Calculated properties

The (10-10) surface of NaIrS2 (P-3m1) (9.4 Å film) was studied in HSE, where its average nearest-neighbor distance equals 2.447 angstrom, its film thickness (nucleus to nucleus) equals 8.152 angstrom and its shortest interatomic distance equals 2.262 angstrom.
Within HSE, the (11-20) surface of titanium rhodium nickel antimonide (Ti2RhNiSb2) (R3m, No. 160) (8.4 Å film) is found to have an ionization potential of 4.40 eV.
Within HSE12s, the (110) surface of Cs2LiFeCl6 (Fm-3m) (10.6 Å film) (remark: not the ground state) is found to have an electron affinity χ of 4.95 eV.
Se substituting for P (site 1 of 6) in Ga7P6As (Cm) (1 in 12) was studied in r²SCAN+D4, where its calculated widest DOS gap near the Fermi level E_F equals 1.631 eV and its calculated energy of the lowest unoccupied state relative to the highest occupied state equals 0.000 eV.
PtPd3Ag2 intermetallic (P21/m, No. 11) was studied in r²SCAN, where its a equals 8.019 angstrom, its b lattice parameter equals 2.775 angstrom, its lattice parameter c equals 8.445 angstrom, its mass density equals 12.90 g/cm3, its average nearest-neighbor distance equals 2.773 angstrom and its cell angle beta (conventional cell) equals 90.84 deg.
Within optPBE-vdW, a neutral Ga-on-Sb antisite in Ga3AlP3Sb (Pmm2) (32-atom cell) (remark: doubtful: the moment doesn't fit the electron count, so bands are partly filled on this k-mesh) is found to have a calculated energy of the lowest unoccupied state relative to the highest occupied state of 0.000 eV.
A neutral tellurium vacancy defect in Mg2TeO5 (C2/c, No. 15) (48-atom cell) was studied in GGA-PBEsol, where its net spin magnetic moment per cell equals 6 μB and its maximum local spin moment equals 1.076 μB.
The (11-20) surface of iron (P6/mmm, No. 191) (5.7 Å film) was studied in GGA-PBEsol (remark: doubtful), where its average DOS within approximately ±0.2 eV of the Fermi level equals 1.244 states/eV per atom, its spin polarisation in the vicinity of the Fermi level equals 0.28 % and its maximum local spin moment equals 2.174 μB.
magnesium zinc sulfide (MgZn2S3) (Imm2, No. 44) was studied in r²SCAN, where its volume per atom equals 20.5 Å3/atom.
A neutral arsenic vacancy defect (site 4 of 4) in InGa5P2As4 (Pmm2, No. 25) (24-atom cell) was studied in GGA-PBEsol (remark: doubtful), where its net spin magnetic moment per cell equals 0.119 μB and its maximum local spin moment equals 0.009 μB.
Within DFT-LDA, the (11-20) surface of HgGa4Sb4Te (R3m) (4.4 Å film) (remark: doubtful: it includes the strain energy of another functional's geometry) is found to have a surface energy γ of 0.45 J m-2.
Within HSEsol, the (1 0 0) surface of strontium lanthanum telluride (SrLa4Te5) (I4/mmm, No. 139) (6.8 Å film) is found to have a WF of 2.73 eV.
A 2D sheet of AgSeO3 (P21/m, No. 11) (2 layers) was studied in rVV10, where its WF equals 6.12 eV.
A neutral gallium vacancy defect (site 1 of 2) in gallium aluminum arsenide (GaAl2As3) (Pm, No. 6) (24-atom cell, from the pure elements) was studied in PET-OMat-S (machine-learned potential), where its ΔE_f equals 3.41 eV.
Within r²SCAN, P substituting for S (next to 2 La and 4 Y) in La3Y5S8 (R-3m) (1 in 16) is found to have a substitutional energy of 0.62 eV.
The neutral calcium self-interstitial in Ca3La2 intermetallic (R-3m, No. 166) (35-atom cell) was studied in r²SCAN+rVV10, where its average DOS within approximately ±0.4 eV of the Fermi level equals 1.263 states/eV per atom.
Within r²SCAN, manganese iron nickel germanide (Mn4Fe3NiGe4) (Imm2, No. 44) is found to have an average DOS within approximately ±0.4 eV of the Fermi level of 0.478 states/eV per atom, a spin polarisation in the vicinity of the Fermi level of -24.72 % and a maximum local spin moment of 3.617 μB.
The (1 1 0) surface of PtAu4Ag4 intermetallic (I4/mmm, No. 139) (12.1 Å film) was studied in HSE, where its calculated band-gap energy equals 0.00 eV.
Within r²SCAN, tin incorporated on the phosphorus sublattice in NiAs-type aluminium phosphide (P63/mmc, No. 194) (1 in 18) is found to have an average DOS within approximately ±0.4 eV of the Fermi level of 0.170 states/eV per atom.
Within GGA-PBEsol, K3RbCl8F4 (I4/mmm, No. 139) is found to have an electron effective mass m* of 0.48 m0.
Within GGA-PBEsol, nitrogen incorporated on the oxygen sublattice (3-fold site) in CaH2PbO2Br2 (Cm, No. 8) (1 in 8) (remark: doubtful: the result may have an error that comes from the set-up or the analysis) is found to have a maximum local spin moment of 0.182 μB.
The (1 0 0) surface of potassium cadmium tin sulfide (K2CdSnS4) (I-4, No. 82) (7.2 Å film) was studied in HSE, where its electron affinity χ equals 3.40 eV.
Y6CSe3S2 (C2/m, No. 12) was studied in r²SCAN, where its E_f equals -1.98 eV/atom.
Within PET-MAD-S 1.6+D3(BJ) (machine-learned potential), a sheet of Ca2CdI6 (C2/m) (2 layers) is found to have a cleavage energy E_cl of 0.20 J m-2.